aluminum nitride AlN, arsenic replacing nitrogen (As_{N}) by r2SCAN (remark: the spin is unsure) -> unpaired electrons (charge +6) 0.0, unpaired electrons (charge +2) 2, unpaired electrons (charge +1) 1, unpaired electrons (charge 0) 0.0, local moment on the As atom (charge +2, in its PAW sphere) 0.58 μB, local moment on the As atom (charge +1, in its PAW sphere) 0.29 μB
ceria (CeO2) (Fm-3m), interstitial Al by r2SCAN (remark: a lower state may be missing) -> unpaired electrons (charge +3) 0.0, unpaired electrons (charge +2) 1
tetragonal TiBaO3 (P4mm), interstitial tungsten (W_{i}) by r2SCAN (remark: the perfect host is probably unstable at 0 K; the spin is unsure; a lower state may be missing) -> unpaired electrons (charge +5) 1
tungstenite (WS2) (P63/mmc), interstitial boron (B_{i}) by r2SCAN+rVV10 (remark: the spin is unsure; a lower state may be missing) -> unpaired electrons (charge +1) 0.0, unpaired electrons (charge 0) 1, unpaired electrons (charge -1) 0.0, local moment on the B atom (charge 0, in its PAW sphere) 0.05 μB
LiNbO3-type TaLiO3, ruthenium replacing lithium (Ru_{Li}) by r2SCAN (remark: the spin is unsure) -> unpaired electrons (charge -1) 0.0, local moment on the Ru atom (charge +5, in its PAW sphere) 1.41 μB, local moment on the Ru atom (charge +4, in its PAW sphere) 2.08 μB, local moment on the Ru atom (charge +3, in its PAW sphere) 1.57 μB, local moment on the Ru atom (charge +2, in its PAW sphere) 0.86 μB
anatase (TiO2), platinum replacing titanium (Pt_{Ti}) by r2SCAN (remark: the spin is unsure) -> unpaired electrons (charge +4) 2, unpaired electrons (charge +3) 3, unpaired electrons (charge +2) 2, unpaired electrons (charge +1) 1, unpaired electrons (charge 0) 0.0, unpaired electrons (charge -2) 0.0
gallium aluminum nitride GaAl7N8 (Cm), beryllium replacing aluminum (Be_{Al}), alloy with ordered site occupancy, 4b crystallographic site with 4 adjacent nitrogen atoms, 1.89 Å away on average by r2SCAN -> unpaired electrons (charge 0) 1, unpaired electrons (charge -1) 0.0
hafnium zirconium oxide HfZrO4 (P21), silicon replacing oxygen (Si_{O}), ordered alloy, substitution at a 2a site surrounded by 2 zirconium, 1 hafnium and 1 oxygen atoms, on average 2.21 Å away by r2SCAN -> unpaired electrons (charge +6) 0.0, unpaired electrons (charge +2) 0.0, unpaired electrons (charge +1) 1, unpaired electrons (charge 0) 0.0, unpaired electrons (charge -2) 0.0, local moment on the Si atom (charge +1, in its PAW sphere) 0.09 μB
yttrium aluminum nitride YAl3N4 (Cm), arsenic replacing nitrogen (As_{N}), alloy with ordered site occupancy, 2a crystallographic site with 4 adjacent aluminum atoms, 2.02 Å away on average by r2SCAN (remark: a lower state may be missing) -> unpaired electrons (charge +3) 1, unpaired electrons (charge +2) 0.0, unpaired electrons (charge +1) 1, unpaired electrons (charge 0) 0.0, local moment on the As atom (charge +3, in its PAW sphere) 0.20 μB, local moment on the As atom (charge +1, in its PAW sphere) 0.22 μB
γ-InSe (R3m), silicon replacing selenium (Si_{Se}), site 3a, first coordination shell 3 × In, average site–In distance 2.65 Å by r2SCAN+rVV10 -> unpaired electrons (charge 0) 0.0, unpaired electrons (charge -1) 1, local moment on the Si atom (charge -1, in its PAW sphere) 0.19 μB
rutile MgF2 (P42/mnm), silicon replacing fluorine (Si_{F}) by r2SCAN (remark: the spin is unsure) -> unpaired electrons (charge -3) 0.0, local moment on the Si atom (charge +2, in its PAW sphere) 0.29 μB, local moment on the Si atom (charge 0, in its PAW sphere) 0.27 μB, local moment on the Si atom (charge -1, in its PAW sphere) 0.51 μB, local moment on the Si atom (charge -2, in its PAW sphere) 0.24 μB
ferroelectric LiNbO3 (R3c), interstitial H by r2SCAN (remark: a lower state may be missing) -> unpaired electrons (charge +1) 0.0, unpaired electrons (charge 0) 1, unpaired electrons (charge -1) 0.0
α-Al2O3, interstitial iron (Fe_{i}) by r2SCAN (remark: a lower state may be missing) -> unpaired electrons (charge +4) 2, unpaired electrons (charge +3) 1, unpaired electrons (charge +2) 0.0, unpaired electrons (charge +1) 3, unpaired electrons (charge 0) 2, unpaired electrons (charge -2) 2
FeSi-type RuSi (P213), Te on Si's site by r2SCAN -> unpaired electrons (charge +2) 0.0, unpaired electrons (charge +1) 1, unpaired electrons (charge 0) 0.0, local moment on the Te atom (charge +1, in its PAW sphere) 0.00 μB
calcium fluoride CaF2 (Fm-3m), arsenic replacing calcium (As_{Ca}) by r2SCAN -> unpaired electrons (charge +3) 0.0, unpaired electrons (charge +1) 0.0, unpaired electrons (charge 0) 1, unpaired electrons (charge -1) 0.0, unpaired electrons (charge -2) 1, unpaired electrons (charge -3) 0.0
cubic diamond (C), nitrogen at a substitutional site (N_{C}) by r2SCAN -> unpaired electrons (charge +1) 0.0, unpaired electrons (charge 0) 1, unpaired electrons (charge -1) 0.0, local moment on the N atom (charge 0, in its PAW sphere) 0.17 μB
WO3 (P21/c), Mg on W's site by r2SCAN -> unpaired electrons (charge +2) 0.0, unpaired electrons (charge +1) 1, unpaired electrons (charge -1) 1, unpaired electrons (charge -2) 0.0, unpaired electrons (charge -4) 0.0
2H-MoSe2, interstitial carbon (C_{i}) by r2SCAN+rVV10 (remark: the spin is unsure; a lower state may be missing) -> unpaired electrons (charge 0) 0.0, unpaired electrons (charge -1) 1, unpaired electrons (charge -2) 0.0, local moment on the C atom (charge -1, in its PAW sphere) 0.02 μB
Pb2ZrTiO6 (R3m), Ge on Ti's site by r2SCAN -> unpaired electrons (charge +1) 1, unpaired electrons (charge 0) 0.0
wurtzite CdS (P63mc), Ru on Cd's site by r2SCAN+rVV10 (remark: the spin is unsure) -> unpaired electrons (charge +2) 0.0, unpaired electrons (charge +1) 1, unpaired electrons (charge -1) 3, local moment on the Ru atom (charge +1, in its PAW sphere) 0.66 μB, local moment on the Ru atom (charge -1, in its PAW sphere) 2.19 μB
As2Se3 (C2/m), interstitial silicon (Si_{i}) by r2SCAN+rVV10 (remark: the spin is unsure; a lower state may be missing) -> unpaired electrons (charge +4) 0.0, unpaired electrons (charge +2) 0.0, unpaired electrons (charge +1) 1, unpaired electrons (charge 0) 0.0, local moment on the Si atom (charge +1, in its PAW sphere) 0.00 μB
magnesium oxide MgO, niobium replacing magnesium (Nb_{Mg}) by r2SCAN (remark: the spin is unsure) -> unpaired electrons (charge +3) 0.0, unpaired electrons (charge +2) 1, unpaired electrons (charge +1) 2, unpaired electrons (charge 0) 3, local moment on the Nb atom (charge +2, in its PAW sphere) 0.76 μB, local moment on the Nb atom (charge +1, in its PAW sphere) 1.48 μB
zinc-blende GeSi (F-43m), Y on Ge's site by r2SCAN -> unpaired electrons (charge +1) 0.0, unpaired electrons (charge 0) 1, unpaired electrons (charge -1) 0.0, local moment on the Y atom (charge 0, in its PAW sphere) 0.08 μB
ZrO2 (P42/nmc), Cr on Zr's site by r2SCAN -> unpaired electrons (charge +2) 0.0, unpaired electrons (charge +1) 1, unpaired electrons (charge 0) 2, unpaired electrons (charge -1) 3, unpaired electrons (charge -2) 4